Calculations on oxygen vacancy (V_O) in a-InGaZnO₄ (Fermi level at the conduction band minimum, against ½O2) with HISS (remark: a learned potential made the glass; not checked against measurements; some of its traps are shallow in r2SCAN, and may ionise in a larger cell) yield a standard deviation of the formation energy over sites, charge state 0 of 0.51 eV.